DFT results

Calculations on substitutional O at the Ir site 0.8 Å below the Si-terminated IrSi(011) surface (off-site relaxation of O, indices for a cell with b < a < c) with rev-vdW-DF2 yield a h_O above the clean-surface top atomic plane of 0.94 Å, a shift of O from its lattice site of 1.92 Å, a closest oxygen–silicon contact distance of 1.72 Å, an O Bader charge of -1.54 e and a greatest distance moved by a host atom of 1.12 Å.